Calculated properties

rhombohedral Pb7S2Se5 [R-3m, #166] by MACE-MPA-0 (machine-learned potential) → shear modulus (Hill average) 22.31 GPa, Young's modulus (Hill average) 57.44 GPa, elastic constant C11 73.03 GPa, elastic constant C12 26.29 GPa, elastic constant C13 35.44 GPa, elastic constant C33 64.34 GPa
orthorhombic Cd3SSeTe [Imm2, #44] by Stillinger-Weber (force field) → volume 28.6 Å³ per atom